compound & space group & theory & result \\
\hline
Sn2Ru2Sr & I4/mmm & r²SCAN & density 7.64 g/cm³; cohesive energy 4.45 eV/atom; states at Fermi level 0.363 per eV per atom \\
MoAs2Se & P-1 & r²SCAN & density 6.36 g/cm³; energy above competing phases 26 meV/atom; cohesive energy 3.83 eV/atom; states at Fermi level 0.11 per eV per atom \\